DFT results

crystal	system	method	remark	result
a-SiO2 (4.1 OH/nm²)	reaction O-H* + MoCl5 → O-MoCl4* + HCl at a full inhibitor layer of tris(dimethylamino)(methyl)silane (bound by SiMe(NMe2)3 + H* → SiC5H15N2* + C2H7N; 1.4 per nm²), less one molecule per cell,, 10 Pa gas pressure, 1.45 nm² cell	transition-state theory on r2SCAN+rVV10	not checked against measurements; one patch of a glass that a learned potential made; the slab has a lower form; with estimated vibrations	activation energy of the reaction from the adsorbed state, from the local Arrhenius slope at 400 °C 0.83 eV; log10(ν / s⁻¹) of the reaction out of the adsorbed state at 400 °C 13.2; log k (base 10, k in s⁻¹) for the surface reaction from the adsorbed state at 400 °C 7.0; log10(k_rev/s⁻¹) at 400 °C 9.3; activation energy from the local Arrhenius slope for gaseous product desorption at 400 °C 0.25 eV; log10 of the product desorption prefactor in s⁻¹ (400 °C) 14.3
a-Si3N4 with 4.3 NH2/nm² and 4.3 NH/nm²	reaction N-H* + SiMe2(NMe2)2 → N-SiMe2(NMe2)* + HNMe2 (SiMe2(NMe2)2 = bis(dimethylamino)dimethylsilane), 10 Pa gas pressure, 1.16 nm² cell	transition-state theory on optB88-vdW//r2SCAN+rVV10	r2SCAN+rVV10 missed its lab check on sticking probabilities; its edge-sharing tetrahedra may be unusually reactive; one patch of a glass that a learned potential made; the slab has a lower form	activation energy of the reaction from the adsorbed state, from the local Arrhenius slope at 250 °C 1.42 eV; log k (base 10, k in s⁻¹) for the surface reaction from the adsorbed state at 250 °C -2.4; log10(k_rev/s⁻¹) at 250 °C -4.2; log10 of the probability of reaction per gas-surface collision at 250 °C -12.8